Computed values

crystal, system, method, remark, formation energy at the most stable site in charge state +1 [eV], "defect formation energy at the lowest-energy site (q = -1, only the hydride counted for q = -1) [eV]"
hydrogen interstitial defect in amorphous In-Ga-Sn oxide of metal composition In:Ga:Sn = 4:1:1, "155-atom sample no. 5, Fermi level at the conduction band minimum, against ½H2", DD-PBE0, a learned potential made the glass; not checked against measurements, -1.31, 0.95